Simulation summary

Q: What does r2SCAN give for (111) cleavage through a layer of substitutional Se on Rh sites in Rh (space group Fm$\bar{3}$m) (selenium sheet concentration 4.0/nm², equivalent to 1 in every 4 primitive planar cells, neutral supercell, split at an interlayer distance of 2.19 Å) (remark: r2SCAN probably overstates the clean faces' magnetism)?
A: The unrelaxed cleavage energy at full separation is 3.489 J/m2.

Task: estimate the r2SCAN result for cleavage on the (001) plane of TiSi2 (space group Cmcm) (C49 structure, axes a < c < b, cut between atomic planes 1.78 Å apart, with Ti and Si outermost on both sides).
Answer: unrelaxed separation energy at an opening displacement of 1.05 Å 2.686 J/m2, unrelaxed separation energy at an opening displacement of 1.4 Å 3.054 J/m2, unrelaxed separation energy at an opening displacement of 1.9 Å 3.272 J/m2, unrelaxed separation energy at an opening displacement of 2.6 Å 3.411 J/m2, unrelaxed separation energy at an opening displacement of 3.6 Å 3.513 J/m2 and unrelaxed cleavage energy at full separation 3.568 J/m2